PBEsol ΔSCF on r²SCAN+rVV10 geometries run on dried amorphous SiO₂ substrate with exposed, strained silicon sites and 1.4 × 10¹⁴ free OH groups per cm², surface Si atom (bonded to 4 O, and to N of the adsorbate; 1.5 Å below the adsorbate-free surface's top heavy atom) beside intact adsorbed (3-aminopropyl)triethoxysilane, θ = 0.69 nm⁻² (remark: its lab check passed, but had no case like this; one small patch, and a learned potential made the glass; the surface is metastable, as it has a lower form) finished: core-level Si 2p3/2 binding energy (from the vacuum level of the adsorbate-free surface, calibrated to one measured line) = 108.88 eV, core-level Si 2p3/2 binding-energy shift (relative to the substrate's own line) = 0.31 eV
r²SCAN ΔSCF on r²SCAN+rVV10 geometries run on bare β-Si₃N₄ (0001) surface, Si atom (bonded to H and 3 C) of intact adsorbed SiHMe3, θ = 0.67 nm⁻² (remark: its lab check passed, but had no case like this; the surface is metastable, as it has a lower form; at best metastable, as a reacted form is lower) finished: core-level Si 2p3/2 binding energy (from the vacuum level of the adsorbate-free surface, calibrated to one measured line) = 106.86 eV, core-level Si 2p3/2 binding-energy shift (relative to the substrate's own line) = 0.05 eV, initial-state part of the Si 2p3/2 shift (relative to the substrate's own line) = -0.10 eV, final-state (screening) part of the Si 2p3/2 shift (relative to the substrate's own line) = 0.15 eV
r²SCAN ΔSCF on r²SCAN+rVV10 geometries run on amorphous HfO2 with 6.7 F per nm², Si atom (bonded to 4 F, and to O of the surface) of intact adsorbed SiF4, coverage 0.84 per nm² (remark: its lab check passed, but had no case like this; one small patch, and a learned potential made the glass; the surface is metastable, as it has a lower form; a bond of the surface opens) finished: core-level Si 2p3/2 binding energy (from the vacuum level of the adsorbate-free surface, calibrated to one measured line) = 109.47 eV
HSE06 ΔSCF on r²SCAN+rVV10 geometries run on Si(111) slab with every first-layer Si singly terminated by H, surface Si atom (bonded to H and 3 Si; 0.8 Å below the adsorbate-free surface's top heavy atom) beside reacted Br2 (split into 2 × Br (on Si)), θ = 0.87 nm⁻² (remark: its lab check passed, but had no case like this; other products may be lower) finished: core-level Si 2p3/2 binding energy (from the vacuum level of the adsorbate-free surface, calibrated to one measured line) = 104.05 eV, core-level Si 2p3/2 binding-energy shift (relative to the substrate's own line) = -0.01 eV
PBEsol ΔSCF on r²SCAN+rVV10 geometries run on clean C54 TiSi₂(001) surface, surface Si atom (bonded to 3 Si and 4 Ti, and to Al of the adsorbate; 0.5 Å below the adsorbate-free surface's top heavy atom) beside reacted AlMeCl2 (inserted into a surface bond), θ = 0.64 nm⁻² (remark: its lab check passed, but had no case like this; the thin slab distorts; the surface is metastable, as it has a lower form; other products may be lower) finished: core-level Si 2p3/2 binding energy (from the Fermi level, calibrated to one measured line) = 99.24 eV, core-level Si 2p3/2 binding-energy shift (relative to the substrate's own line) = 0.08 eV